transition-state theory on HSE06-D3(BJ)//r2SCAN+rVV10 with a ωB97M-V cluster correction predicts that the etch step (*O)2SiF2 + CF3(g) → (*O)SiF2• + *OCF3 (CF3• breaking the Si-O back bond, from the O side) on a-SiO₂ (4.1 F/nm²) (Si–F = 1.56/1.58 Å and Si–O = 1.60/1.61 Å for one Si of the site before scission of its 1.61 Å bond, 1.45 nm² supercell) (remark: r2SCAN+rVV10 missed its lab check on barriers; a lower path may exist; one patch of a glass that a learned potential made; one site of one small amorphous model; semilocal DFT tends to lower or remove radicals' barriers; the surface is metastable, as it has a lower form) has a log10 of the rate of crossing the barrier in s⁻¹ (from the gas at 1 Torr, per free site, 25 °C) of -41.5, a log10 of the rate of crossing the barrier in s⁻¹ (from the gas at 1 Torr, per free site, 250 °C) of -22.9, a log10 of the rate of crossing the barrier in s⁻¹ (from the gas at 1 Torr, per free site, 600 °C) of -12.8, a log10 of the rate constant of crossing the barrier in s⁻¹ (from the adsorbed state, 25 °C) of -33.9 and a log10 of the rate constant of crossing the barrier in s⁻¹ (from the adsorbed state, 250 °C) of -14.2.

transition-state theory on HSE06-D3(BJ)//r2SCAN+rVV10 with a ωB97M-V cluster correction gives the etch step (*Ge)SiH2Cl + HCl(g) → *GeH + SiH2Cl2(g) (HCl breaking the last Si-Ge back bond) on Ge(111), with one H on each top Ge atom (1.25 nm² cell) (remark: r2SCAN+rVV10 missed its lab check on barriers) a log10 of the rate of crossing the barrier in s⁻¹ (from the gas at 1 Torr, per free site, 25 °C) of -21.8, a log10 of the rate of crossing the barrier in s⁻¹ (from the gas at 1 Torr, per free site, 250 °C) of -11.4, a log10 of the rate of crossing the barrier in s⁻¹ (from the gas at 1 Torr, per free site, 600 °C) of -5.7, a log10 of the rate constant of crossing the barrier in s⁻¹ (from the adsorbed state, 25 °C) of -15.8 and a log10 of the rate constant of crossing the barrier in s⁻¹ (from the adsorbed state, 250 °C) of -4.2.